{"formula": "CuSeF", "sg": "C2/m", "xc": "RPA@r2SCAN", "formation energy [eV per atom]": -0.70}
{"formula": "TaAg₂", "sg": "P6₄22", "xc": "rev-vdW-DF2", "remark": "doubtful: it includes the strain energy of another functional's geometry", "formation energy [eV per atom]": 0.57}
{"formula": "Sr₆CTeCl₆", "sg": "P4/mmm", "xc": "DFT (r2SCAN)", "formation energy [eV per atom]": -1.99}
{"formula": "Ag3Cd2AsO6", "sg": "C2/m", "xc": "DFT-PBEsol", "formation energy [eV per atom]": -0.81}
{"formula": "Y2Cr2B3", "sg": "C2/m", "xc": "DFT (r2SCAN)", "formation energy [eV per atom]": -0.11}
{"formula": "Sr₃Ga", "sg": "P4/mmm", "xc": "TM", "formation energy [eV per atom]": -0.17}
{"formula": "TiTaNi2Al4", "sg": "Pmm2", "xc": "DFT (r2SCAN)", "formation energy [eV per atom]": -0.34}
{"formula": "Ag₉Au", "sg": "Pmmm", "xc": "r2SCAN+SOC", "formation energy [eV per atom]": -0.02}
{"formula": "ScHfZr₂N₄", "sg": "P2/m", "xc": "DFT (r2SCAN)", "formation energy [eV per atom]": -2.03}
{"formula": "Pb₃Ge₃S₂Se₄", "sg": "P3̄m1", "xc": "optB88-vdW", "remark": "doubtful: it includes the strain energy of another functional's geometry", "formation energy [eV per atom]": -0.43}
{"formula": "MgHg₂ZnTe₄", "sg": "R3m", "xc": "SCAN+rVV10", "formation energy [eV per atom]": -0.40}
{"formula": "Ga₂TeS", "sg": "P3m1", "case": "P3m1-ordered, unlike-pair fraction 17%", "xc": "PET-OMAD-S+D3(BJ) (machine-learned potential)", "formation energy [eV per atom]": -0.43}
{"formula": "TaSeS", "sg": "Pm", "xc": "rev-vdW-DF2", "formation energy [eV per atom]": -1.00}
{"formula": "Heusler TiRu₂Al", "sg": "Fm3̄m", "xc": "SOGGA", "formation energy [eV per atom]": -0.72}
{"formula": "Ca₄Au₂Se", "sg": "P2₁/m", "xc": "hybrid DFT (HSE06)", "remark": "doubtful: it includes the strain energy of another functional's geometry", "formation energy [eV per atom]": -0.81}
{"formula": "K2NiCl5", "sg": "I4mm", "xc": "DFT (LDA)", "remark": "doubtful: it includes the strain energy of another functional's geometry", "formation energy [eV per atom]": -1.45}
{"formula": "Al₅N₂P₂As", "sg": "I4̄m2", "xc": "hybrid DFT (HSE06)", "remark": "doubtful: it includes the strain energy of another functional's geometry", "formation energy [eV per atom]": -0.72}
{"formula": "TiCuNi₃Al", "sg": "Amm2", "xc": "SOGGA", "formation energy [eV per atom]": -0.39}
{"formula": "Ag₂LiSbTe₄", "sg": "I4̄2m", "xc": "DFT (r2SCAN)", "formation energy [eV per atom]": -0.25}
{"formula": "Sc₄RhAu₂Ga", "sg": "R3̄m", "xc": "DFT (r2SCAN)", "formation energy [eV per atom]": -0.86}
{"formula": "CsCl-type PuS", "xc": "SevenNet-l3i5 (machine-learned potential)", "formation energy [eV per atom]": -1.50, "expt.": "PuS (Fm-3m): formation enthalpy = -105 kcal/mol (298 K)"}
{"formula": "Ca₃Cd₂AsP₃", "sg": "Cm", "xc": "DFT-PBEsol", "formation energy [eV per atom]": -0.80}
{"formula": "BaSrPBr", "sg": "R3m", "xc": "DFT-PBEsol", "formation energy [eV per atom]": -1.64}
{"formula": "Zn₆SSe₂Te₃", "sg": "Pm", "xc": "PET-OMat-S (machine-learned potential)", "formation energy [eV per atom]": -0.58}
{"formula": "V3GaO8", "sg": "Cm", "case": "spins ferromagnetic", "xc": "SCAN", "remark": "doubtful: it includes the strain energy of another functional's geometry", "formation energy [eV per atom]": -2.49}
{"formula": "ZnPbH₆", "sg": "R3̄m", "xc": "DFT-PBEsol", "formation energy [eV per atom]": 0.49}
{"formula": "Cs₂Rb₂KCuSb₂", "sg": "R3̄m", "xc": "DFT-PBEsol", "formation energy [eV per atom]": -0.33}
{"formula": "Pb3CdS4", "sg": "Pmm2", "xc": "DFT (r2SCAN)", "formation energy [eV per atom]": -0.65}
{"formula": "CeNiAlSi₃", "sg": "Cmcm", "xc": "MACE-MPA-0 (machine-learned potential)", "formation energy [eV per atom]": -0.50}
{"formula": "CdSr₂RhO₅", "sg": "Immm", "xc": "vdW-DF2", "formation energy [eV per atom]": -1.93}
{"formula": "CuS", "sg": "C2/m", "xc": "hybrid DFT (HSE06)", "remark": "doubtful: it includes the strain energy of another functional's geometry", "formation energy [eV per atom]": -0.09, "expt.": "CuS (P63/mmc): formation enthalpy = -53.1 kJ/mol, or -0.275 eV/atom (298 K)"}
{"formula": "MoWSi₂C₄", "sg": "P3m1", "xc": "WC", "remark": "doubtful: it includes the strain energy of another functional's geometry", "formation energy [eV per atom]": 0.19}